First-principles data

AlGa2B3N6 [P31m, trigonal] by DFT (PBEsol) => incompressibility 248 GPa
Ta4NbMo2C7 [Cm] by DFT (PBEsol) => electronic DOS in a window of about ±0.4 eV centered on the Fermi energy 0.392 states/eV per atom
HfNb2Mo3 [P4/mmm], Sc substituting for Nb, 1 in 8 by HSE06 hybrid DFT => electronic DOS in a window of about ±0.4 eV centered on the Fermi energy 0.923 states/eV per atom
ZnAl [P4/mmm, tetragonal], (110) face, 9.9 Å thin film by HSE06 hybrid DFT => theoretical E_gap 0.00 eV
Ni3AuO [Pm-3m], Ga substituting for Au, 1 in 7 by SG4 => substitution energy -0.97 eV
Y3Si2 [P4/mbm] by r2SCAN meta-GGA => lattice parameter along the a axis 7.496 Å, lattice constant c 4.244 Å
Ag3AuGa3 [Amm2, orthorhombic] by DFT (PBEsol) => V/N 16.8 Å^3/atom
SrCaAu2Ga2 [P-3m1, trigonal] by HSE06 hybrid DFT => electronic DOS in a window of about ±0.2 eV centered on the Fermi energy 0.428 states/eV per atom
RuTlF6 [R-3, rhombohedral] by HSE06 hybrid DFT => theoretical largest gap near EF 2.688 eV, theoretical highest occupied to lowest unoccupied eigenvalue gap 2.688 eV, maximum local spin moment 1.903 μ_B
KIBr [C2/m, monoclinic] by DFT (PBEsol) => average distance between each I atom and its closest neighbour 3.132 Å
ScZr2Fe, (001) film, about 8 Å thick (on the ordered crystal's own axes), with Ru for the outermost Fe by DFT (PBEsol) => electronic DOS in a window of about ±0.2 eV centered on the Fermi energy 1.342 states/eV per atom
Y8SbTe4Se3 [R-3m, rhombohedral], neutral C interstitial, 32-atom cell, chemical potentials of the pure elements by r2SCAN meta-GGA => energy of formation 1.66 eV
Y2ScAg [P4/mmm, tetragonal], (110) face, 9.9 Å thin film by HISS => theoretical E_gap 0.00 eV
Ta2RuCo5 [Cmmm, orthorhombic], Zr on the Ta site, substitution level 1/8 by MACE-MPA-0 (machine-learned potential) => substitution energy 0.37 eV
Sr4CaAl9 [R-3m, rhombohedral] by DFT (PBEsol) => electronic DOS in a window of about ±0.4 eV centered on the Fermi energy 0.453 states/eV per atom, VRH shear modulus G 33.35 GPa, E_Hill 80.87 GPa, C11 99.67 GPa, C12 21.18 GPa, C13 20.73 GPa
Ni3Si [I4/mmm], (100) surface, 5.2 Å film by r2SCAN meta-GGA => work function 4.85 eV
Ce2TeSeCl2 [P4mm, tetragonal] by DFT (PBEsol) => electronic DOS in a window of about ±0.4 eV centered on the Fermi energy 2.457 states/eV per atom, DOS spin polarization near EF 87.96 %, maximum local spin moment 0.953 μ_B, enthalpy of mixing ΔH_mix from the P4/nmm end members CeTeCl and CeSeCl 26.81 meV/atom
CaAl2O4 [P21/m] by mBJ => reciprocal of the direction-averaged inverse hole effective mass 1.327 m_e, median optical transition energy 14.51 eV
MnGa2O4 (manganese gallate) [C2/m, monoclinic], (110) face, 14.3 Å thin film by DFT-LDA (remark: not the ground state) => magnetic moment 0.71 μB per atom
YLuAu6 [Pmm2] by r2SCAN+rVV10 => electronic DOS in a window of about ±0.4 eV centered on the Fermi energy 0.332 states/eV per atom, enthalpy of mixing ΔH_mix from the Pmmn end members YAu3 and LuAu3 1.827 meV/atom
Ta2NbWC2 [P3m1, trigonal], neutral Ta vacancy defect (site 1 of 2), 24-atom host supercell by HISS => electronic DOS in a window of about ±0.4 eV centered on the Fermi energy 0.254 states/eV per atom
Pb2Sn2HgS5 [Cm, monoclinic], (010) face, 8.3 Å thin film by HISS+SOC => theoretical direct band gap 2.004 eV
hafnium lead carbide MAX phase, N on the C site, substitution level 1/8 by HSE06 hybrid DFT => substitution energy -0.81 eV
SrCu3 [R-3m] by rev-vdW-DF2 (remark: doubtful: it includes the strain energy of another functional's geometry) => ΔHf -0.09 eV per atom